## gas-phase Al(SiH$_3$)Cl fragmenting into Al(SiH$_3$) and atomic chlorine
ωB97M-V//ωB97X-D3(BJ) results
remark: not checked against measurements
bond cleavage energy at 0 K: 3.70 eV

## amorphous SiBCN with 8 at.% H (Si$_{28}$B$_{24}$N$_{54}$C$_8$H$_{10}$ model), one CO2 molecule
transition-state theory on r2SCAN+rVV10 results
remark: not checked against measurements; the glass is a bond-switching model; may hold only below about 10^3 Pa; for the intact gas, which may also react with the glass; may be too low, as a cell with no path isn't counted; uncertain by an order of magnitude or more; a real film may be far more permeable; in some cells the gas reacts beyond the saddle
lg P at 25 °C (permeability P in mol/(m·s·Pa), dilute permeant, median over 3 cells): -28.8

## GaN, gallium on the nitrogen site, charge +3, spin 1/2, about Cs symmetry, nucleus: N with 4 Ga at 1.85 to 1.97 Å, 3.49 Å from the atom with the most spin, mean of 2 alike
hybrid DFT (HSE06) results
remark: this charge is never the stable one
principal component of A(¹⁴N) with the smallest absolute value: 4.97 MHz
principal component of A(¹⁴N) with the second-largest magnitude: 5.03 MHz
principal ¹⁴N hyperfine coupling constant of largest magnitude: 9.67 MHz
core contribution to A$_{iso}$(¹⁴N): -1.43 MHz

## electron-induced cleavage of a free Ru(CO)$_2$(PF$_3$) molecule into neutral Ru(CO)$_2$, the PF$_3$⁺ fragment ion and 2 outgoing electrons
B2GP-PLYP-D3(BJ)//ωB97X-D3(BJ) results
remark: not checked against measurements
thermochemical threshold at 0 K: 12.95 eV

## breakdown of Co(C$_2$H$_5$)Cl already adsorbed on cobalt (0001) into CoCl* and C$_2$H$_5$*
optB88-vdW//rev-vdW-DF2 results
remark: the same calculation in rev-vdW-DF2 missed its lab check
E$_{TS}$ − E$_{IS}$, with the adsorbed reactant as initial state: 0.50 eV

## gas-phase reaction SiCl2(thf) → SiCl2 + THF, thf: tetrahydrofuran
PBE0-D3(BJ) results
remark: not checked against measurements
bond strength as the dissociation enthalpy at T = 298 K: 78.9 kJ mol⁻¹
ΔrS(298 K, 1 bar): 167 J/(mol K)

## the gas-phase reaction AlHI2 → AlI2 + H
ωB97M-V//PBE0-D3(BJ) results
remark: not checked against measurements
reaction enthalpy Δ$_r$H at T = 298 K: 337.9 kJ mol⁻¹

## amorphous TiO$_2$ with 4.1 OH/nm², H2 adsorbed on a full inhibitor layer of ethanol (bound by EtOH + OH* → C2H5O* + H2O; 4.1 per nm²), 1.46 nm² cell, gas at 10 Pa
transition-state theory on r2SCAN+rVV10 results
remark: this method missed its lab check on layers' densities and losses; one patch of a glass that a learned potential made
log10(θ) at adsorption-desorption equilibrium for the intact molecule, 250 °C, reactions ignored: -7.5

## amorphous InGaZnO4 of low density (4.75 g/cm³), H atom (of a hydroxyl; nearest O at 0.965 and 2.89 Å; its O has In at 2.13 Å (which has 5 O), In at 2.14 Å (6 O)) at interstitial H (charge +1; as a hydroxyl; nearest metals In at 2.6 Å, In at 2.7 Å, Zn at 3.0 Å, Zn at 3.6 Å and Zn at 3.8 Å)
HSE06 on r2SCAN geometries results
remark: such values missed their lab check, which had only other elements; a learned potential made the glass
²H quadrupolar coupling constant (C_Q): 0.309 MHz
η (EFG): 0.06

## quartz (SiO$_2$) (P3$_2$21), interstitial copper atom neighboring a boron atom occupying a silicon lattice site, charge -1, spin 1/2, about C2 symmetry, nucleus: O with 2 Si at 1.60 to 1.71 Å, 2.57 Å from the atom with the most spin, mean of 2 alike
r2SCAN on HSE06 geometries results
remark: this charge is never the stable one; in a test radical the isotropic part was over 25% off the all-electron value
isotropic hyperfine interaction with the oxygen-17 nucleus: -117 MHz
¹⁷O dipolar hyperfine coupling T (A∥ = a$_{iso}$ + 2T): -24.5 MHz

## 1T-SnS$_2$-monolayer-supported Ni3 cluster, lowest form found, including any reaction with the surface
r2SCAN+rVV10 results
remark: this method missed its lab check; an atom lies within the surface; it reacts with the surface, and a lower structure may well be missing
cluster binding energy per atom vs. separated adatoms on the surface (positive = bound): 0.03 eV
E$_{form}$ per atom (vs. bulk metal): 0.44 eV
E$_{bind}$ per atom, free-atom reference (positive = stable): 4.40 eV

## gas-phase dissociative ionization e⁻ + GeH3(NEt2) → GeH3 + NEt2⁺ (rearranged) + 2 e⁻
B2GP-PLYP-D3(BJ)//ωB97X-D3(BJ) results
remark: not checked against measurements
thermochemical threshold at 0 K: 8.08 eV

## anatase TiO2 with 1 Zr for Ti in 8 formula units, stress-free, space group P-42m, the ideal anatase cell's axes a ≤ b
PBEsol on r2SCAN+rVV10 geometries results
remark: not checked against measurements
a-axis Born effective charge averaged over the Ti atoms: 6.49 e
mean Born effective charge Z*$_{bb}$ of Ti: 6.49 e
mean titanium Born dynamical charge along c: 5.56 e
a-axis Born effective charge averaged over the Zr atoms: 5.91 e
mean Born effective charge Z*$_{bb}$ of Zr: 5.91 e
mean zirconium Born dynamical charge along c: 5.82 e

## H-terminated Si$_{0.5}$Ge$_{0.5}$(100)-(2×1) (one H per dimer atom), O atom (in OH; bonded to H, and to Si of the surface; one of 2 alike) of reacted H2O2 (split into 2 × OH (on Si)), coverage 0.82 per nm²
r2SCAN+rVV10 results
remark: one random arrangement of the alloy; other products may be lower
d(O–H): 0.97 Å
O–Si(surf) bond length: 1.64 Å
perpendicular height above the outermost heavy atom of the adsorbate-free substrate: 1.4 Å

## 4H-SiC (P6$_3$mc), silicon on the carbon site, 4H polytype, charge +1, spin 1/2, on the quasi-cubic site of C, about C1 symmetry, nucleus: Si with 4 C at 1.88 to 1.91 Å, 4.8 Å from the atom with the most spin
hybrid DFT (HSE06) results
remark: rough, as it's sensitive to the k-mesh; the isotropic part lacks core polarization
A$_{iso}$(²⁹Si): 10.2 MHz
anisotropic part b of the silicon-29 hyperfine interaction (where A∥ = a + 2b): -4.17 MHz

## Rh(211) with an adlayer of Al atoms, 1.07 nm² cell
rev-vdW-DF2 results
remark: lies above a mixture of thinner and denser layers in rev-vdW-DF2
Φ at 9.4 adsorbates per nm²: 4.46 eV
average Bader charge per adsorbate at a coverage of 9.4 nm⁻²: 1.20 e
Φ at 12.2 adsorbates per nm²: 4.36 eV
average Bader charge per adsorbate at a coverage of 12.2 nm⁻²: 1.13 e
Φ at 13.1 adsorbates per nm²: 4.51 eV
average Bader charge per adsorbate at a coverage of 13.1 nm⁻²: 1.07 e

## fluorine transfer from adsorbed SiF$_2$CH$_3$ to the Si-terminated (10$\bar{1}$1) surface of hexagonal MoSi$_2$ to form adsorbed SiFCH$_3$
rev-vdW-DF2 results
remark: this method missed its lab check; no saddle was found on the path; the top lies below the separated reactants or products
peak energy of the proposed reaction pathway with respect to the adsorbed reactant: -0.04 eV

## a free-standing (101) film of 2 cation layers cut from tetragonal (P42/nmc) ZrO2, indexed on a 3.6 × 3.6 × 5.2 Å cell, bare
r2SCAN+rVV10 results
remark: not checked against measurements
average Bader charge per cation in cation layer 1 from each surface, both sides averaged: 2.67 e

## amorphous InZnO_x (In/Zn = 1/2), In atom (bonded to 4 O; to 5 O without the defect; 2.40 Å from the defect) at an O vacancy (charge +2; the missing O was bonded to 3 In and 2 Zn; nearest metals Zn at 2.2 Å, In at 2.4 Å, In at 2.4 Å, Zn at 2.4 Å and In at 2.6 Å)
HSE06 on r2SCAN geometries results
remark: such values missed their lab check, which had only other elements; a learned potential made the glass; the sign means little, as η is near 1
QCC C_Q for In-115: 192 MHz

## CCHCHCC* dissociation into CCHCHC* and C* on Ru(10$\bar{1}$1)
rev-vdW-DF2 results
remark: this method missed its lab check
E$_{TS}$ − E$_{IS}$, with the adsorbed reactant as initial state: 0.76 eV

## OH-terminated amorphous Ta2O5 (4.7 groups/nm²) with Mo(CO)5* from Mo(CO)6 adsorption (CO given off as the byproduct), reaction Mo(CO)5* + H2 → Mo(CO)4(H2)* + CO, 1.27 nm² surface unit cell, gas-phase pressure of 10 Pa
transition-state theory on HSE06-D3(BJ)//r2SCAN+rVV10 results
remark: not checked against measurements; one patch of a glass that a learned potential made; the adsorbed and transition states count from slightly different forms of the surface; the ligand could probably leave far faster unaided; the reference surface relaxed to a lower form; the saddle may be that of another motion; the slab has a lower form
log10 of net reaction events per site per second at 150 °C, disregarding competing reactions: -5.2
log10 of net reaction events per site per second at 250 °C, disregarding competing reactions: -3.1
log10 of net reaction events per site per second at 350 °C, disregarding competing reactions: -1.6
log10 of net reaction events per site per second at 450 °C, disregarding competing reactions: -0.6

## In/Nb-codoped HfO$_2$ in the antipolar Pbca phase, 12.5 cation% In and 12.5 cation% Nb, stress-free, one quasi-random Hf24In4Nb4O64 cell
r2SCAN+rVV10 results
remark: not checked against measurements
shortest pseudocubic lattice parameter: 4.984 Å
intermediate pseudocubic lattice constant: 5.048 Å
longest cell edge in the pseudocubic setting: 5.213 Å

## silver at a Σ5 coincidence-site-lattice symmetric tilt boundary in fcc Cu, (210) plane and [001] tilt axis, substituting for Cu, 1.17 solute atoms per nm²
DFT (r2SCAN) results
nearest-neighbor Ag-Cu distance (shortest): 2.68 Å
q$_{Bader}$(Ag solute): -0.11 e
extra boundary-normal displacement of the grains compared with the clean boundary (positive = expansion): 0.07 Å

## amorphous InGaO_x (In/Ga = 1/5), O atom (of those within 4 Å) whose 1s level changes most at an O vacancy holding one H (charge -1; with two electrons trapped on metals)
HSE06 ΔSCF on r2SCAN geometries results
remark: not checked against measurements; a learned potential made the glass; some sites include a lasting rearrangement of the glass; most sites are probably less stable than at charge +1
1σ scatter in ΔE$_B$(O 1s) over 6 sites: 0.48 eV